Computed values

crystal	symmetry	system	method	remark	result
GaAs (F-43m) with Be replacing 3.7% of the Ga atoms (8.1×10²⁰ cm⁻³)	-	periodic array of neutral dopants, at the undoped r2SCAN lattice, no spin-orbit coupling	TASK on r2SCAN geometries	the same calculation in HSE06 missed its lab check	rise of the absorption edge 0.481 eV; optical effective mass of the holes 0.411 m_e; unscreened plasma energy 1.65 eV
In-Ga-Zn oxide (amorphous, 5:1:3 metal atomic ratio)	-	In atom (bonded to 5 O and 1 H; to 5 O without the defect; 2.42 Å from the defect) at interstitial H (charge -1; as H on metal; nearest metals In at 1.8 Å, In at 2.3 Å, In at 2.4 Å, Zn at 2.7 Å and In at 3.4 Å)	DFT-r2SCAN	not checked against measurements; a learned potential made the glass; usually not the lowest form at this charge; includes a lasting rearrangement of the glass; without the cell's charged background, about 0.2 eV higher per unit of positive charge; with the core hole its sign may differ	initial-state In 1s binding-energy shift (relative to its element's mean in the defect-free film) 0.04 eV; initial-state In 1s binding-energy shift (relative to the same atom without the defect) -0.07 eV
LaSi2	I41/amd	La-Si divacancy	RPBE + transition-state theory with r2SCAN vibrations	the same calculation in r2SCAN missed its lab check on diffusion in compounds; a lower path may exist	log10 of the defect's own diffusion coefficient in cm²/s at 300 °C (along c) -17.0
hexagonal La2O3	P-3m1	vacancy of O next to a vacancy of O, charge +1, spin 1/2, on the O site with 6 La at a mean 2.73 Å and the O site with 4 La at a mean 2.39 Å, about Cs symmetry, nucleus: La with 6 O at 2.32 to 2.76 Å, 6.82 Å from the atom with the most spin, mean of 2 alike	r2SCAN on HSE06 geometries	-	net spin on the atom (in its Voronoi cell) 0.113 electrons
cubic ordered Si0.5Ge0.5	#216	primary Si recoil, bonded to 4 Ge, 144-atom cell at 0 K, kicked along [0.27 -0.77 1], 48° from pointing at a bonded neighbour, on a line that passes 1.0 Å from the Si atom 3.8 Å ahead, one trajectory after a recoil of 11.9 eV	PBEsol on r2SCAN geometries	not checked against measurements	energy stored in the relaxed damage 5.49 eV
self-trapped holes (a peroxide at charge +2) in amorphous In-Ga-Zn oxide (In:Ga:Zn = 2:1:1)	-	on atoms within a few Å of an O site at the top of the valence band, originally bonded to Zn at 1.90 Å, Ga at 1.97 Å, In at 2.05 Å	DFT-HSE06	a learned potential made the glass; not checked against measurements, and a related check on crystals missed; one site in one model	transition level below conduction band (+2/0) 1.50 eV; transition level above valence band (+2/0) 0.89 eV
NiSi2 (nickel disilicide)	-	(132) surface, fluorite structure, unreconstructed, terrace ending in a whole Si-Ni-Si layer, vicinal to (111), lowest-energy edge termination in PBEsol at midway chemical potentials, whose least coordinated atom is Si with 5 neighbours, stoichiometric	RPBE on rescaled PBEsol geometries	not checked against measurements	work function 4.66 eV
a-Al2O3 (7.2 OH/nm²)	-	reaction O-[C6H15Si]* + MoO2Cl2 → O-MoOCl2(O[C6H15Si])* at a full inhibitor layer of butyl(dimethylamino)dimethylsilane (bound by SiMe2(nBu)(NMe2) + H* → SiC6H15* + C2H7N; 2.7 per nm²), 1.11 nm² cell, gas at 10 Pa	transition-state theory on optB88-vdW//r2SCAN+rVV10	not checked against measurements; a higher saddle may lie on the way; an unconfirmed saddle; one patch of a glass that a learned potential made; the product can fall back, so it assumes a further step that takes 1 s; the slab has a lower form; with estimated vibrations	log10 of the net rate per site in s⁻¹, ignoring competing reactions (250 °C) -9.1; log10 of the net rate per site in s⁻¹, ignoring competing reactions (400 °C) -9.3; log10 of the net rate per site in s⁻¹, ignoring competing reactions (550 °C) -10.2
amorphous In-Ga mixed oxide with a molar In-to-Ga ratio of 1:1	-	12 O atoms (those within 4 Å of the defect) at an O vacancy (charge 0; the missing O was bonded to 2 In and 1 Ga; nearest metals Ga at 1.5 Å, In at 1.7 Å, In at 2.7 Å, Ga at 3.1 Å and Ga at 3.2 Å)	DFT-r2SCAN	not checked against measurements; a learned potential made the glass	mean initial-state O 1s binding-energy shift (relative to the same atoms without the defect) 0.04 eV
Al(CH3)2Cl2_ads → Al(CH3)2Cl_ads + Cl_ads on aluminum-terminated Al3Ti(110)	-	-	harmonic transition-state theory on rev-vdW-DF2	this method missed its lab check on barriers; an adsorbate has partly split; the saddle is mainly another motion than the bond's breaking	log10 of the backward rate constant in s⁻¹ (300 °C, per site at unit coverages) 9.4
bare Si(100), with buckled dimers (p(2×2))	-	C atom (in C4H10AlO; bonded to H, O and 2 C) of reacted AlMe2(OiPr) (split into C4H10AlO (on Si) and CH3 (on Si)), coverage 0.85 per nm²	HSE06 ΔSCF on r2SCAN+rVV10 geometries	not checked against measurements; other products may be lower; less sure, as electrons probably drifted into a level that the hole pulls down	core-level C 1s binding-energy shift (relative to C bonded to H, O and 2 C in gaseous AlMe2(OiPr)) 0.38 eV
H interstitial at Si3N4/polar Al0.25Ga0.75N interfaces	-	1.4 Å into the amorphous Si3N4 from interface 1, the metal face, (0001), of Al0.25Ga0.75N against Si3N4, bonded to 1 N at charge +1, bonded to 1 Si at charge -1	DFT-HSE06	one site in one model; shallow levels aren't counted; the defect moves or rebonds away from this site	stable charge with the Fermi level at the VBM of Al0.25Ga0.75N 1 e; stable charge with the Fermi level at the CBM of Al0.25Ga0.75N -1 e
otherwise H-covered AlN(0001)	-	reaction NH2* + H* → NH3(g) (recombinative desorption) at two neighbouring top atoms (Al-NH2 and Al-H), H on three top atoms in four, 1.00 nm² cell	transition-state theory on HSE06-D3(BJ)//r2SCAN+rVV10	r2SCAN+rVV10 missed its lab check on barriers; the path was followed in a higher electronic state; the products lie above the transition state; the surface rearranged as it relaxed	log10 of the rate constant of crossing the barrier in s⁻¹ (1100 °C) 4.5; log10 of the rate constant of crossing the barrier in s⁻¹ (1350 °C) 5.9; log10 of the rate constant of crossing the barrier in s⁻¹ (1600 °C) 7.0
aqueous [Ge(C2H4NO2)(OH)3]	-	trigonal bipyramidal, singlet, ligand bound by 1 O on N and 1 carbonyl O, protonated at amide N; ligand, in any protonation state: acetohydroxamate	ωB97M-V/SMD//B3LYP-D4 with no outer waters	-	HOMO energy -9.770 eV; LUMO energy (may be a diffuse state) 0.633 eV; continuum solvation energy -109.1 kJ/mol; dipole moment 12.85 D
an adatom of P on free-standing monolayer 2H-MoTe2	-	-	DFT-HSE06	not checked against measurements	formation energy when neutral (from black P) 2.92 eV
hydrogen-passivated (2×1) reconstruction of the silicon (001) surface, outside the reaction site	-	reaction B2H6(g) → BH3* + BH3(g) (dissociative adsorption; one BH3 stays on the C atom) at the two atoms of one dimer (bare Si and bare C), 2.36 nm² cell	HSE06-D3(BJ)//r2SCAN+rVV10	not checked against measurements	adsorption energy before reaction (negative if bound) -0.33 eV